* hexagonal niobium(III) nitride (#187), Cr dopant on a Nb site: r2SCAN Cr Bader charge 1.08 e, local magnetic moment on Cr 0.57 Bohr magnetons, trace of the relaxation volume tensor -5.0 Å³, minimum Cr-N distance 2.19 angstrom, minimum Cr-Nb distance 2.84 angstrom
* isolated slab with 6 metal-atom layers built from bulk Fm-3m ZrO$_2$ in the (100) orientation, with 2 H2O taken up on each face per 26 Å² cell: r2SCAN on r2SCAN+rVV10 geometries (remark: the same calculation in r2SCAN+rVV10 missed its lab check; the film left that phase as it relaxed, and what it became depends on the search; the bare film was held to its symmetry) average adsorption energy E$_{ads}$ per H$_2$O molecule, referenced to the clean slab (negative if favourable) -2.328 eV
* Zn on Si's site near the interface of amorphous SiO2 on amorphous InGaZnO4, 5.7 Å into the amorphous SiO2 from interface 2, at a site bonded to 4 O: TASK (remark: one site in one model; a metastable level in HSE06; involves a charge at which the stack's own anions bond to each other; the same calculation in HSE06 missed its lab check) thermodynamic transition level ε(0/-1) relative to the valence band maximum of amorphous InGaZnO$_4$ 0.71 eV
* hydroxylated m-HfO$_2$($\bar{1}$11) slab carrying 2.3 terminal OH and 2.3 bridging OH groups per square nanometre, reaction O-H* + O-SiH2(NEt2)* → (O)2SiH2* + HNEt2 (later ligand exchange; following O-H* + SiH2(NEt2)2 → O-SiH2(NEt2)* + HNEt2; the grafted Si is bonded to one O of the surface), 1.31 nm² cell: HSE06-D3(BJ)//r2SCAN+rVV10 calculated thin-slab E$_g$ including surface states prior to reaction 5.72 eV, pre-reaction HOMO level of the slab relative to E$_{vac}$ -7.19 eV, vacuum-referenced LUMO level of the slab prior to the reaction -1.47 eV
* β-gallium sesquioxide (#12), S dopant on an O site next to a Li dopant on a Ga site, in its lowest form at each charge: DD-r2SCAN (remark: not checked against measurements) ΔV$_{rel}$ (q = +2, E$_F$ = E$_V$) 12.1 Å³, relaxation volume of the defect with charge +2, electron chemical potential at the CBM 26.5 Å³, rate of change of the formation energy with equibiaxial tensile strain in (001), charge +2, Fermi level at the top of the valence band -18 meV/%, formation energy change per unit tensile strain under [100] uniaxial stress, q = +2, E$_F$ at the valence band maximum 83 meV/%
* O interstitial at SiO$_2$/4H-SiC interfaces on the two polar faces, 0.7 Å into the amorphous SiO2 from interface 1, the Si face, (0001), of 4H-SiC against SiO2, bonded to 1 C + 1 Si at charge +2, bonded to 1 Si at charge -2: TASK (remark: one site in one model; the same calculation in HSE06 missed its lab check) effective U for charge state +1 -0.10 eV, effective U for charge state 0 3.11 eV, effective U for charge state -1 -0.22 eV
* monoclinic indium gallium zinc oxide (#10), O vacancy next to a Zn-on-Ga antisite, Ga and Zn ordered in rows, charge 0, spin 1/2, on the O site with 2 Ga and 2 Zn at a mean 1.99 Å, about Cs symmetry, nucleus: In with 6 O at 2.15 to 2.21 Å, 3.57 Å from the atom with the most spin, mean of 2 alike: HSE06 (remark: this charge is never the stable one; the isotropic part lacks core polarization) principal ¹¹⁵In hyperfine coupling constant of smallest magnitude 58.9 MHz, intermediate-magnitude principal value of the ¹¹⁵In hyperfine tensor 59.0 MHz, largest-magnitude principal value of the ¹¹⁵In hyperfine tensor 62.0 MHz
* amorphous In-Ga-Zn oxide (In:Ga:Zn = 2:1:2), In atom (with a share of the trapped electrons; neighbours O at 2.16, 2.19 and 2.21 Å; nearest metal Zn at 2.59 Å; 1.94 Å from the defect) at an O vacancy with one H 3.5 Å away (charge -1; as H on metal; the missing O was bonded to 1 In, 1 Ga and 1 Zn; the metals nearest to the vacant site are Zn at 1.7 Å, In at 1.9 Å, In at 2.4 Å, Zn at 3.3 Å and In at 3.4 Å): HSE06 on r2SCAN geometries (remark: such values missed their lab check, which had only other elements; a learned potential made the glass; it may ionize in a larger cell; metals trap two of the electrons, and in HSE06 such forms are almost never as stable as charge +1) quadrupole coupling constant C_Q of ¹¹⁵In -265 MHz, quadrupolar asymmetry parameter η$_Q$ 0.21
* orthorhombic molybdenum hemicarbide (#60), Os dopant on a C site, rich limits set by the pure elements or spontaneous vacancies, ignoring other compounds: PBEsol on r2SCAN geometries (remark: not checked against measurements) defect formation energy of dissolved Os, Mo-rich chemical potentials, bulk Os reference 5.35 eV, defect formation energy of dissolved Os, C-rich chemical potentials, bulk Os reference 5.96 eV
* bond-breaking step that turns adsorbed Hf(NH$_2$)F into adsorbed Hf(NH$_2$) plus fluorine adatom on Hf/N-terminated HfN(100): harmonic transition-state theory on rev-vdW-DF2 (remark: this method missed its lab check on barriers) lg(k$_{fwd}$/s⁻¹) at 200 °C -4.8, lg(k$_{fwd}$/s⁻¹) at 300 °C -1.7, lg(k$_{fwd}$/s⁻¹) at 400 °C 0.4, log10(k$_{rev}$/s⁻¹) at 300 °C, per site at unit coverages 6.8
* TaSi2 (P6222), O migration by the interstitial mechanism: PBEsol on rescaled r2SCAN geometries (remark: not checked against measurements; reaching this path from the most stable site may cost more; by separate channels that join only at a higher energy) diffusion barrier in the (001) plane without zero-point correction 0.49 eV, ZPE-corrected (001) in-plane migration barrier (ZPE from r2SCAN) 0.48 eV
* nitrogen vacancy near the SiO$_2$/GaN(1$\bar{1}$00) interface, 1.7 Å into the GaN from interface 1, at a site bonded to 4 Ga, Fermi level at the VBM of GaN, against N2 molecules: HISS (remark: one site in one model; includes a wider rearrangement of the stack; not checked against measurements) E$_f$ (q = +3) -1.39 eV, E$_f$ (q = -1) 7.48 eV